1. diamond cubic Si in Fd-3m, Ag on Si's site, charge -2, spin 1/2, about C1 symmetry, nucleus: Si with 4 Si at 2.36 to 2.37 Å, 3.85 Å from the atom with the most spin: r²SCAN on HSE06 geometries site spin magnetisation (Voronoi-cell integration) 0.034 electrons
2. 4H-SiC in P63mc, B on C's site, 4H polytype, charge +1, spin 1, on the quasi-cubic site of C, about Cs symmetry, nucleus: Si with 3 C at 1.88 to 1.89 Å and 1 B at 1.93 Å, 1.93 Å from the atom with the most spin: DFT-HSE06 (remark: the ground state is unsure) site spin magnetisation (Voronoi-cell integration) 0.002 electrons, s-projected spin magnetization within the atom's PAW sphere -0.004 electrons, local p-channel spin population (PAW-sphere projection) -0.010 electrons, d-projected spin magnetization within the atom's PAW sphere 0.011 electrons